Task: estimate the r²SCAN result for TaMn4Ru (F-43m).
Answer: net magnetic moment μ 0.2 Bohr magnetons per atom

Q: What does r2SCAN+U give for CoBPO4(OH)2 (P3_121)?
A: The energy separation to the next valence band of the same spin is 0.00 eV and the magnitude of the VBM offset between spin channels is 0.19 eV.

Q: What does r2SCAN+U give for Ta2WO6 (P4_2/mnm)?
A: The mean Bader atomic volume of tantalum is 9.2 Å^3, the mean Bader atomic volume of tungsten is 13.6 Å^3 and the mean Bader atomic volume of oxygen is 12.5 Å^3.

Q: What does r2SCAN+rVV10 give for C11H11BrO2 (P-1)?
A: The formation energy relative to the convex hull is 194 meV atom⁻¹, the cohesive energy of the solid is 4.89 eV per atom and the crystallographic density D_x is 1.72 g/cc.

Task: estimate the r2SCAN+rVV10 result for Tl2US2Br4 (C2/m).
Answer: effective mass of holes at an angle of 21° to [101] 2.5 m_0, effective mass of holes at an angle of 12° to [10−1] 3.4 m_0 and hole effective mass along the b axis 6.0 m_0

Q: What does r²SCAN give for La2RhGa (P2_1/m)?
A: The heat of formation is -0.7 eV per atom.

Q: What does r²SCAN give for Li7AmO6 (R3)?
A: The m(Am) is 3.97 μ_B.

Q: What does r2SCAN+rVV10 give for Ta2PdSe6 (C2/m)?
A: The V/N is 22 Å^3/atom.

Q: What does r²SCAN give for ScHfNi4 (F-43m)?
A: The V_zz(Sc) is 0.00 ×10²¹ V/m², the V_zz(Hf) is 0.00 ×10²¹ V/m², the V_zz(Ni) is -3.40 ×10²¹ V/m², the electric field gradient asymmetry η at the nickel nucleus is 0.00, the size of the Ni NMR quadrupolar coupling C_Q is 13.3 MHz and the highest nuclear quadrupole resonance frequency of nickel is 6.66 MHz.

Q: What does r²SCAN give for La3Mg3Al8 (Immm)?
A: The bulk modulus B_0 is 63 GPa.

Task: estimate the r2SCAN shifted to the HSE06 gap result for AgPS (Pnma).
Answer: RI at 589 nm (along a) 3.43, refractive index along the b axis at 589 nm 2.78 and refractive index along the c axis at 589 nm 3.22

Task: estimate the r²SCAN result for Y2IrGe2 (P4/mbm).
Answer: heat of formation -1.0 eV per atom

Task: estimate the HSE result for RbF (Pm-3m).
Answer: calculated VBM–CBM gap 8.4 eV
In the lab, RbF (phase not stated) shows a band gap of 10.3 eV (single crystal, direct).

Task: estimate the r2SCAN+rVV10 result for C6H16Cl2N2 (P2_1/c).
Answer: mean Bader atomic volume of carbon 7.7 Å^3, mean Bader atomic volume of hydrogen 5.2 Å^3, mean Bader atomic volume of nitrogen 13.6 Å^3 and mean Bader atomic volume of chlorine 36.2 Å^3

Task: estimate the r²SCAN result for LaPdIn (Pnma).
Answer: real part of the dielectric function at 633 nm -1.3 and Im(ε) at 633 nm 19

Q: What does r2SCAN+rVV10 give for Ca3MgBr2Cl6 (C2/m)?
A: The size of the Br NMR quadrupolar coupling C_Q is 68.2 MHz and the highest nuclear quadrupole resonance frequency of bromine is 38.6 MHz.